Computed values

## 3C-SiC, Cd_Si, charge +1, 3 unpaired electrons
r2SCAN results
Cd–C distance to the 4 nearest C neighbors: 2.18 Å
longitudinal force constant Φ_L(Cd–C) for the 4 C atoms nearest to Cd: 6.3 eV/Å²